- BiAlO₄ (I4₁md, tetragonal): DFT-r2SCAN bulk modulus B 180 GPa
- MgSn₂Sb₂ (R3̄m, rhombohedral): r²SCAN+rVV10 bulk modulus B 48 GPa
- Ca₂MnTc₃O₉ (Pnma, orthorhombic): r²SCAN+U bulk modulus B 194 GPa
- In₂GePo (I4̄2d, tetragonal): r²SCAN+rVV10 bulk modulus B 43 GPa